| Formula | Symmetry | System | Functional | Remark | Result |
|---|---|---|---|---|---|
| Ni2Ga2Al | P-3m1 | +1% biaxial strain in the (0001) plane | r²SCAN | doubtful | strain-induced change in total energy 2.717 meV/atom |
| GaAl3PN3 | Pm | - | GGA-PBEsol | - | cell volume per atom 12.6 Å³ per atom |